[r2SCAN] La3Ta2N6 (space group #139): rms atomic displacement of lanthanum per Cartesian direction at 0 K = 0.034 Å, rms atomic displacement of tantalum per Cartesian direction at 0 K = 0.026 Å, rms atomic displacement of nitrogen per Cartesian direction at 0 K = 0.061 Å
[r2SCAN] YbRh (space group #221): rms atomic displacement of ytterbium per Cartesian direction at 0 K = 0.033 Å, rms atomic displacement of rhodium per Cartesian direction at 0 K = 0.039 Å
[r2SCAN] CuRhF6 (space group #148): rms atomic displacement of copper per Cartesian direction at 0 K = 0.038 Å, rms atomic displacement of rhodium per Cartesian direction at 0 K = 0.032 Å, rms atomic displacement of fluorine per Cartesian direction at 0 K = 0.060 Å
[r2SCAN] ZnAlON (space group #26): rms atomic displacement of zinc per Cartesian direction at 0 K = 0.041 Å, rms atomic displacement of aluminum per Cartesian direction at 0 K = 0.043 Å, rms atomic displacement of oxygen per Cartesian direction at 0 K = 0.051 Å, rms atomic displacement of nitrogen per Cartesian direction at 0 K = 0.050 Å
[r2SCAN] Ni3Pt (space group I4/mmm): rms atomic displacement of nickel per Cartesian direction at 0 K = 0.040 Å, rms atomic displacement of platinum per Cartesian direction at 0 K = 0.028 Å
[r2SCAN] La2Ta3O8S2 (space group Pnnm): rms atomic displacement of lanthanum per Cartesian direction at 0 K = 0.033 Å, rms atomic displacement of tantalum per Cartesian direction at 0 K = 0.028 Å, rms atomic displacement of oxygen per Cartesian direction at 0 K = 0.056 Å, rms atomic displacement of sulfur per Cartesian direction at 0 K = 0.049 Å
[r2SCAN] G-phase V6Ni16Si7: rms atomic displacement of vanadium per Cartesian direction at 0 K = 0.045 Å, rms atomic displacement of nickel per Cartesian direction at 0 K = 0.038 Å, rms atomic displacement of silicon per Cartesian direction at 0 K = 0.045 Å
[r2SCAN] Sr2Ag(PO4)2 (space group #12): rms atomic displacement of silver per Cartesian direction at 0 K = 0.039 Å, rms atomic displacement of strontium per Cartesian direction at 0 K = 0.042 Å, rms atomic displacement of phosphorus per Cartesian direction at 0 K = 0.043 Å, rms atomic displacement of oxygen per Cartesian direction at 0 K = 0.061 Å
[r2SCAN] BaAuGa (space group #198): rms atomic displacement of barium per Cartesian direction at 0 K = 0.043 Å, rms atomic displacement of gold per Cartesian direction at 0 K = 0.038 Å, rms atomic displacement of gallium per Cartesian direction at 0 K = 0.047 Å
[r2SCAN] Fe9Co7 (space group #221): rms atomic displacement of iron per Cartesian direction at 0 K = 0.037 Å, rms atomic displacement of cobalt per Cartesian direction at 0 K = 0.037 Å
[r2SCAN] MgCuP (space group #62): rms atomic displacement of magnesium per Cartesian direction at 0 K = 0.058 Å, rms atomic displacement of copper per Cartesian direction at 0 K = 0.050 Å, rms atomic displacement of phosphorus per Cartesian direction at 0 K = 0.048 Å
[r2SCAN] jadeite (NaAlSi2O6) (space group C2/c): rms atomic displacement of sodium per Cartesian direction at 0 K = 0.062 Å, rms atomic displacement of aluminum per Cartesian direction at 0 K = 0.043 Å, rms atomic displacement of silicon per Cartesian direction at 0 K = 0.039 Å, rms atomic displacement of oxygen per Cartesian direction at 0 K = 0.053 Å
[r2SCAN] LiBa3SbO6 (space group R-3c): rms atomic displacement of lithium per Cartesian direction at 0 K = 0.117 Å, rms atomic displacement of barium per Cartesian direction at 0 K = 0.036 Å, rms atomic displacement of antimony per Cartesian direction at 0 K = 0.030 Å, rms atomic displacement of oxygen per Cartesian direction at 0 K = 0.064 Å
[r2SCAN] Al2SiSe (space group #122): rms atomic displacement of aluminum per Cartesian direction at 0 K = 0.056 Å, rms atomic displacement of silicon per Cartesian direction at 0 K = 0.053 Å, rms atomic displacement of selenium per Cartesian direction at 0 K = 0.042 Å
[r2SCAN+rVV10] Mg2In2Te5 (space group #164): rms atomic displacement of magnesium per Cartesian direction at 0 K = 0.069 Å, rms atomic displacement of indium per Cartesian direction at 0 K = 0.045 Å, rms atomic displacement of tellurium per Cartesian direction at 0 K = 0.044 Å
[r2SCAN] KMgH3 (space group #221): rms atomic displacement of potassium per Cartesian direction at 0 K = 0.058 Å, rms atomic displacement of magnesium per Cartesian direction at 0 K = 0.057 Å, rms atomic displacement of hydrogen per Cartesian direction at 0 K = 0.147 Å